With rev-vdW-DF2, we obtain for the reaction CH2CO* → CH2C* + O* on Si-terminated IrSi(011) (axes b < a < c) a C-O distance in the transition state (breaking bond) of 2.17 Å, a magnitude of the transition state's imaginary frequency (rigid slab) of 85 cm-1, a net Bader charge on the adsorbate in the transition state of -2.14 e and a zero-point correction to the forward barrier of -0.06 eV.

Calculations on an O atom (neighbours Zn at 2.01 Å (which has 4 O), Ga at 2.09 Å (5 O), In at 2.16 Å (6 O), In at 2.31 Å (6 O); 2.51 Å from the defect) at interstitial H (charge 0; as H on metal; nearest metals Zn at 1.7 Å, Ga at 1.9 Å, In at 2.9 Å, Ga at 3.1 Å and In at 3.1 Å) in amorphous In-Ga-Zn-O (In:Ga:Zn = 2:2:1) with LAK on r²SCAN geometries (remark: a learned potential made the glass; the structure isn't a minimum in HSE06; this form is never the stable one in HSE06) yield an isotropic ¹⁷O hyperfine coupling of -27.3 MHz, a principal ¹⁷O hyperfine value (smallest in size) of -5.7 MHz, a principal ¹⁷O hyperfine value (middle in size) of -5.9 MHz and a principal ¹⁷O hyperfine value (largest in size) of -70.3 MHz.

With r²SCAN, we obtain for an O atom (bonded to 1 In, 1 Ga and 1 Zn; 2.57 Å from the defect) at an O vacancy holding one H (charge -1; as H on metal; the missing O was bonded to 2 In, 1 Ga and 1 Zn; nearest metals Ga at 1.8 Å, Zn at 1.9 Å, In at 2.3 Å, In at 3.5 Å and In at 3.6 Å) in amorphous InGaZnO4 (cooled at 270 K/ps) (remark: not checked against measurements; a learned potential made the glass; metals trap two of the electrons, and in HSE06 such forms are almost never as stable as charge +1; includes a lasting rearrangement of the glass; without the cell's charged background, about 0.2 eV higher per unit of positive charge; with the core hole its sign may differ) an initial-state O 1s binding-energy shift (relative to its element's mean in the defect-free film) of 0.15 eV and an initial-state O 1s binding-energy shift (relative to the same atom without the defect) of 0.24 eV.

Calculations on Al(CH3)2 adsorbed on Al-terminated θ-CuAl2(001) precovered with 15.7 Al per nm² (slab cell with a surface area of 1.46 nm²) with RPBE//rev-vdW-DF2 (remark: the same calculation in rev-vdW-DF2 missed its lab check on clean surfaces) yield a formation energy (against Al(s), CH4(g) and H2(g)) of 1.20 eV and a change in adsorption energy from the clean surface (positive if weaker) of -0.19 eV.

With PBEsol (partly with r²SCAN force constants) + T-matrix and Boltzmann transport, we obtain for a Ni_Zn center in zinc monoxide (ZnO) (charge state +1, 3 unpaired electrons, free-carrier scattering neglected, defect concentration 1 × 10²⁰ cm⁻³) (remark: the same calculation in r2SCAN missed its lab check on dopants that give free carriers; the defect's scattering is probably a little low; leaves out scattering by the defect's spin or reorientation; the longest shear waves are probably too slow) a mean phonon-defect scattering rate (0.5 THz) of 0.0061 ns⁻¹ and a mean phonon-defect scattering rate (1 THz) of 0.081 ns⁻¹.

Calculations on an isolated [001] wire in vacuum, 0.63 nm in diameter, of tungsten silicide (WSi2) (space group I4/mmm) (18 atoms/cell, cell formula W6Si12) with r²SCAN yield a mean change in bond length on relaxing from the ideal cut of -1.6 % and a largest distance between nuclei across the wire of 5.1 Å.

Calculations on La on Al's site next to a vacancy of O in α-Al2O3 (space group R-3c) (charge 0) with r²SCAN (remark: the vacancy's electrons may be shared out unevenly) yield a Bader charge of O (mean over 2 atoms 2.6 Å from the defect's centre, the higher in value of 2 sorts there) of -1.58 e, a Bader charge of O (one atom 2.7 Å from the defect's centre) of -1.69 e, a Bader charge of O (one atom 2.8 Å from the defect's centre) of -1.67 e, a Bader charge of O (one atom 3.2 Å from the defect's centre, the lower in value of 2 sorts there) of -1.69 e, a Bader charge of O (one atom 3.2 Å from the defect's centre, the higher in value of 2 sorts there) of -1.63 e and a Bader charge of O (mean over 2 atoms 3.3 Å from the defect's centre) of -1.71 e.

With rev-vdW-DF2, we obtain for *CHCHCHCHCH + *O → *CHCHCHCHC + *OH on W(110) (remark: not checked against measurements) a reaction energy (each species adsorbed separately) of 0.71 eV.

Calculations on the reaction Al* + 3 F* + Hacac(g) → Al vacancy + AlF2(acac)(g) + HF(g) at a top Al atom (originally bonded to 4 F and 2 O) on amorphous AlOF (1.39 nm² supercell with the surface rebuilt) with rev-vdW-DF2//r²SCAN+rVV10 (remark: r2SCAN+rVV10 missed its lab check on which materials etch; one site of one small amorphous model) yield an overall reaction energy per atom removed of 3.63 eV.

Calculations on SnF2Br2 → SnFBr2 + F (gas phase) with ωB97M-V//ωB97X-D3(BJ) (remark: not checked against measurements) yield a bond dissociation energy at 0 K of 4.55 eV.

Calculations on a 5-layer stack of H-MoTe2 in AbA BcB CaC AbA BcB stacking (site order: bottom to top, uppercase = anion) with optB86b-vdW (remark: not checked against measurements) yield a lattice constant (fixed at the lone layer's) of 3.518 Å, an interlayer binding energy (per interface) of 24.94 meV/Å², an electrostatic potential step (vacuum above minus below) of -229.0 mV and an out-of-plane 2D polarization (positive upward) of -2.028 pC/m.

Calculations on an O atom (bonded to 2 In and 1 Ga at 1.87 to 2.22 Å) in amorphous In-Ga-Zn-O (In:Ga:Zn = 1:3:2) (quenched, defect-free, sample ID 4) with r²SCAN with semicore states (remark: such values missed their lab check; a learned potential made the glass) yield a quadrupole coupling C_Q of ¹⁷O of 5.66 MHz.

With ωB97M-V//ωB97X-D3(BJ), we obtain for gaseous W(SiMe3)F4 (name: tetrafluoro(trimethylsilyl)tungsten) (remark: not checked against measurements) an adiabatic electron affinity of 2.25 eV.

With LDA, we obtain for rutile TiO2 with 1 Mg_Ti and 1 V_O per 12-f.u. cell (lowest arrangement found, stress-free, space group Pm, the ideal rutile cell's axes a ≤ b, single domain at 0 K and fixed strain) (remark: the same calculation in r2SCAN+rVV10 missed its lab check; the cell is polar, so this may be a frozen ferroelectric's response; undoped rutile TiO2 comes out much too soft) a lowest principal static permittivity of 92.4, a middle principal static permittivity of 112 and a highest principal static permittivity of 259.

Calculations on C2H4* → CH2CH* + H* on Ru(0001) precovered with 9.8 CH/nm² (slab cell with a surface area of 1.02 nm²) with optB88-vdW//rev-vdW-DF2 (remark: not checked against measurements) yield a reaction energy (each species adsorbed separately) of -0.22 eV.

With vdW-DF2, we obtain for adsorbed CO on clean NiAl(110) (associative (non-dissociative) adsorption at 1.08 nm⁻²) (remark: the same calculation in r2SCAN+rVV10 missed its lab check) an adsorption energy (negative if bound) of -0.80 eV.

Calculations on an N atom (bonded to 2 C and Si) of intact adsorbed SiH(NMe2)3 on bare AlN(10-10) (coverage 1.08 per nm²) with r²SCAN ΔSCF on r²SCAN+rVV10 geometries (remark: not checked against measurements; at best metastable, as a reacted form is lower) yield a core-level N 1s binding-energy shift (relative to N bonded to 2 C and Si in gaseous SiH(NMe2)3) of 1.41 eV, an initial-state part of the N 1s shift (relative to N bonded to 2 C and Si in gaseous SiH(NMe2)3) of 2.39 eV and a final-state (screening) part of the N 1s shift (relative to N bonded to 2 C and Si in gaseous SiH(NMe2)3) of -0.98 eV.

With ωB97X-D3(BJ), we obtain for the vapor-phase ligand metathesis of SiCl4 with BH3 giving SiHCl3 and BH2Cl a reaction entropy at 298 K and 1 bar of 29.0 J/(mol K) and a zero-point contribution to the reaction enthalpy of 4.9 kJ/mol.

With transition-state theory on RPBE with r²SCAN+rVV10's prefactor, we obtain for an isolated iridium adatom on the (110) surface of tantalum subjected to 1.5% tensile biaxial strain (remark: not checked against measurements) a rate per path of hopping in the easiest direction (25 °C) of 0.12 s⁻¹, a rate per path of hopping in the easiest direction (100 °C) of 49 s⁻¹, a rate per path of hopping in the easiest direction (250 °C) of 46000 s⁻¹ and a rate per path of hopping in the easiest direction (400 °C) of 2e+06 s⁻¹.

With PBEsol, we obtain for substitutional vanadium in gold (Au) (remark: this method missed its lab check) an isotropic principal value of the elastic dipole (positive if it expands the crystal) of -2.3 eV.

Calculations on gaseous RhBr(CO)3 (name: bromotricarbonylrhodium) with CCSD(T)//ωB97X-D3(BJ) (remark: not checked against measurements) yield a vertical ionization energy of 9.23 eV, an adiabatic ionization energy of 9.02 eV, a vertical electron affinity of 1.02 eV, an adiabatic electron affinity of 1.58 eV and an anion vertical detachment energy of 2.48 eV.

With PBE0-D3(BJ)/SMD//B3LYP-D4 with no outer waters and a literature proton hydration energy, we obtain for the aqueous half-reaction [MoO3(OH)]⁻ + 2 H2O + e⁻ ⇌ [MoO(OH)5]²⁻ (remark: the same calculation in ωB97M-V/SMD missed its lab check; the method's mean absolute error on like measurements is 0.38 V) a standard reduction potential vs SHE of -1.78 V.

With r²SCAN-D4//PBE0-D3(BJ), we obtain for the gas-phase reaction [In(vinyl)Cl2]2 → 2 In(vinyl)Cl2 (remark: not checked against measurements) a dissociation enthalpy at 298 K of 125.9 kJ/mol.

Calculations on an O atom (neighbours In at 2.04 Å (which has 5 O), In at 2.14 Å (6 O), In at 2.17 Å (6 O)) in amorphous In-Ga-Zn oxide (In:Ga:Zn = 10:1:1) (defect-free, quenched sample 3, rearranged to a lower form, 1 eV broadening, energy scale calibrated to ZnO's measured peak) with r²SCAN with a full core hole (remark: not checked against measurements; a learned potential made the glass) yield a peak cross-section of the O K-edge absorption (1st of 3 peaks) of 1.11 Mb, a peak cross-section of the O K-edge absorption (2nd of 3 peaks) of 0.76 Mb and a peak cross-section of the O K-edge absorption (3rd of 3 peaks) of 0.72 Mb.

With rev-vdW-DF2//r²SCAN+rVV10, we obtain for the reaction MoOCl4 → MoOCl3* + Cl* on hydroxylated m-ZrO2(-111) with 4.5 bridging OH/nm² (in-plane cell area 1.33 nm²) (remark: r2SCAN+rVV10 missed its lab check on barriers; includes a rearrangement of the surface) an activation barrier (from the adsorbed state) of 0.77 eV.

With DD-PBE0 + transition-state theory with r²SCAN prefactors, we obtain for H interstitial in amorphous In-Ga-Zn-O (In:Ga:Zn = 5:1:3) (site mean) (remark: a learned potential made the glass; not checked against measurements; only 4 of 24 sites gave a value; in r2SCAN it would probably ionise first at some sites; a larger cell would probably lower r2SCAN's barrier at most sites) a log10 of the lowest-barrier hop's rate per second (charge -1, from H on metal to a hydroxyl, at 100 °C) of 1.1, a log10 of the lowest-barrier hop's rate per second (charge -1, from H on metal to a hydroxyl, at 250 °C) of 4.5 and a log10 of the lowest-barrier hop's rate per second (charge -1, from H on metal to a hydroxyl, at 400 °C) of 6.5.

With B2GP-PLYP-D3(BJ)//ωB97X-D3(BJ), we obtain for gas-phase NbCl5(CO) fragmentation yielding NbCl5 and CO (remark: not checked against measurements) a bond dissociation energy at 0 K of 0.38 eV.

Calculations on an ordered monolayer of the thiol C11H24S (R-SH → RS* + ½ H2, R = undecyl) on bare Mo(110) substrate (grafting density 4.09 molecules/nm², 2 per simulation cell) with rev-vdW-DF2 (remark: this kind of calculation missed its lab check; such changes were mostly too negative) yield a change in work function on coating of -1.85 eV.

Calculations on gaseous WS (name: tungsten monosulfide) with ωB97M-V//ωB97X-D3(BJ) (remark: a ground state's spin is unsure) yield a W 6s share of the orbital emptied by vertical ionization of 76 %, a W 5d share of the orbital emptied by vertical ionization of 20 % and a root-mean-square radius of the orbital emptied by vertical ionization of 1.8 Å.

With RPBE//rev-vdW-DF2, we obtain for the scission of chain-like *C6 into *CCCCC and *C on the (211) facet of Ir (chain-C6: a chain of bare carbon atoms) (remark: a much lower path may exist) an activation barrier from the adsorbed reactant of 0.86 eV.

Calculations on gaseous RhI4 (name: rhodium tetraiodide) with PBE0-D3(BJ)//ωB97X-D3(BJ) (remark: not checked against measurements) yield a vertical ionization energy of 8.53 eV.

With r²SCAN, we obtain for Ge impurity at the coincidence interface of (111)-oriented Cu and (0001)-oriented Ru (substituting on the most open Cu site, one solute atom per 0.72 nm², matched at 13:12 surface cells, rotated by 16.1°, Ru strained by -2.7% and -2.7%) (remark: not checked against measurements; an idealized interface, with no sites tried inside the Ru) a segregation energy from a substitutional site in bulk Cu (negative if bound) of -0.34 eV.